Calculated properties

Task: estimate the a mean-field microkinetic model on rev-vdW-DF2 (worse than guessing on published processes) result for thermal ALD of RuAl on Al-terminated RuAl(100) from Ru(Me-amd)2(CO)2, then Al(CH3)3, then H2 (doses: 10 Pa for 2 s then 100 Pa for 10 s then 100 Pa for 10 s, with 5 s purges, Me-amd: N,N'-dimethylacetamidinate) (remark: this model missed its lab check; depends on steps whose barriers are unknown; growth from the precursor alone may be false; the precursor already loosens a ligand as it lands; the model has no sink for the precursor's carbon, so any that stays limits growth; no growth of RuAl, with solid C favoured; that may be false, as this functional puts deposition too far uphill; not yet steady).
Answer: net per-cycle Al growth at 200 °C 0.015 atoms/nm² and net per-cycle Ru growth at 200 °C 0.00 atoms/nm²

Q: What does a mean-field microkinetic model on optB88-vdW//rev-vdW-DF2 (worse than guessing on published processes) give for thermal ALD of Al3Sc on Al/Sc-terminated Al3Sc(111) from ScCp2Cl, then Al(CH3)3, then H2 (doses: 10 Pa for 2 s then 100 Pa for 10 s then 100 Pa for 10 s, with 5 s purges) (remark: this model missed its lab check; the model has no sink for the precursor's carbon, so any that stays limits growth; saturation is unsure, as dense layers rebuild the surface; no growth of Al3Sc, with solid C favoured; that may be false, as this functional puts deposition too far uphill)?
A: The net per-cycle Al growth at 100 °C is 0.00 atoms/nm², the net per-cycle Sc growth at 100 °C is 0.00 atoms/nm², the net per-cycle Al growth at 200 °C is 0.00 atoms/nm², the net per-cycle Sc growth at 200 °C is 0.00 atoms/nm², the net per-cycle Al growth at 300 °C is 0.017 atoms/nm² and the net per-cycle Sc growth at 300 °C is 0.0056 atoms/nm².

Q: What does a mean-field microkinetic model on r2SCAN+rVV10//rev-vdW-DF2 (worse than guessing on published processes) give for thermal ALD of TiAl on Al-terminated γ-TiAl(110) from TiCpCl3, then AlCl3, then H2 (doses: 10 Pa for 2 s then 100 Pa for 10 s then 100 Pa for 10 s, with 5 s purges) (remark: this model missed its lab check; the model has no sink for the precursor's carbon, so any that stays limits growth; saturation is unsure, as dense layers rebuild the surface; the slab's lower magnetic state isn't used; etching, with solid TiC favoured; that may be false, as this functional puts deposition too far uphill)?
A: The net per-cycle Al growth at 400 °C is -0.82 atoms/nm² and the net per-cycle Ti growth at 400 °C is -0.82 atoms/nm².

Q: What does a mean-field microkinetic model on RPBE//rev-vdW-DF2 (worse than guessing on published processes) give for thermal ALD of NiAl on Al/Ni-terminated NiAl(110) from Ni(iPr-dad)2, then Al(CH3)3 (doses: 10 Pa for 2 s then 100 Pa for 10 s, with 5 s purges, iPr-dad: 1,4-diisopropyl-1,4-diazabutadiene) (remark: this model missed its lab check; the model has no sink for the precursor's carbon, so any that stays limits growth; no growth of NiAl; that may be false, as this functional puts deposition too far uphill)?
A: The net per-cycle Al growth at 100 °C is 0.00 atoms/nm² and the net per-cycle Ni growth at 100 °C is 0.00 atoms/nm².

Q: What does a mean-field microkinetic model on optB88-vdW//rev-vdW-DF2 (worse than guessing on published processes) give for thermal ALD of Al3Ti on Al-terminated Al3Ti(110) from Ti(N(CH3)2)3Cp, then Al(CH3CH(CH2)CH3)3 (doses: 10 Pa for 2 s then 100 Pa for 10 s, with 5 s purges) (remark: this model missed its lab check; the model has no sink for the precursor's carbon, so any that stays limits growth; no growth of Al3Ti, with solid C favoured; that may be false, as this functional puts deposition too far uphill; the co-reactant alone keeps depositing its own metal; not yet steady)?
A: The net per-cycle Al growth at 100 °C is 0.13 atoms/nm² and the net per-cycle Ti growth at 100 °C is 0.00 atoms/nm².

Q: What does a mean-field microkinetic model on RPBE//rev-vdW-DF2 (worse than guessing on published processes) give for thermal ALD of IrAl on Al/Ir-terminated IrAl(110) from Ir(EtCp)(cod), then AlH(CH3)2 (doses: 10 Pa for 2 s then 100 Pa for 10 s, with 5 s purges, cod: 1,5-cyclooctadiene) (remark: this model missed its lab check; the model has no sink for the precursor's carbon, so any that stays limits growth; no growth of IrAl, with solid C favoured; that may be false, as this functional puts deposition too far uphill)?
A: The net per-cycle Al growth at 100 °C is 0.00 atoms/nm², the net per-cycle Ir growth at 100 °C is 0.00 atoms/nm², the net per-cycle Al growth at 200 °C is 0.00 atoms/nm², the net per-cycle Ir growth at 200 °C is 0.00 atoms/nm², the net per-cycle Al growth at 300 °C is 0.00 atoms/nm² and the net per-cycle Ir growth at 300 °C is 0.00 atoms/nm².

Q: What does a mean-field microkinetic model on rev-vdW-DF2 (worse than guessing on published processes) give for thermal ALD of CoAl on Al/Co-terminated CoAl(110) from CoCp2, then AlI3, then H2 (doses: 10 Pa for 2 s then 100 Pa for 10 s then 100 Pa for 10 s, with 5 s purges) (remark: this model missed its lab check; the model has no sink for the precursor's carbon, so any that stays limits growth; no growth of CoAl; that may be false, as this functional puts deposition too far uphill)?
A: The net per-cycle Al growth at 300 °C is 0.015 atoms/nm² and the net per-cycle Co growth at 300 °C is 0.015 atoms/nm².

Q: What does a mean-field microkinetic model on optB88-vdW//rev-vdW-DF2 (worse than guessing on published processes) give for thermal ALD of Al3Ta on Al-terminated Al3Ta(110) using Ta(CH3O)5, Al(CH3)3 and H2 in sequence (doses: 10 Pa for 2 s then 100 Pa for 10 s then 100 Pa for 10 s, with 5 s purges) (remark: this model missed its lab check; the model has no sink for the precursor's carbon, so any that stays limits growth; saturation is unsure, as dense layers rebuild the surface; the cycles deposit an excess of the co-reactant's metal, with solid Al2O3 favoured; the co-reactant alone keeps depositing its own metal)?
A: The net per-cycle Al growth at 400 °C is 2.8 atoms/nm² and the net per-cycle Ta growth at 400 °C is 0.00 atoms/nm².

Task: estimate the a mean-field microkinetic model on RPBE//rev-vdW-DF2 (worse than guessing on published processes) result for thermal ALD of RhAl on Al/Rh-terminated RhAl(110) from RhCp(CO)2, then AlI3, then H2 (doses: 10 Pa for 2 s then 100 Pa for 10 s then 100 Pa for 10 s, with 5 s purges) (remark: this model missed its lab check; the model has no sink for the precursor's carbon, so any that stays limits growth; no growth of RhAl, with solid C favoured; that may be false, as this functional puts deposition too far uphill).
Answer: net per-cycle Al growth at 100 °C 0.00 atoms/nm², net per-cycle Rh growth at 100 °C 0.00 atoms/nm², net per-cycle Al growth at 200 °C 0.025 atoms/nm² and net per-cycle Rh growth at 200 °C 0.025 atoms/nm²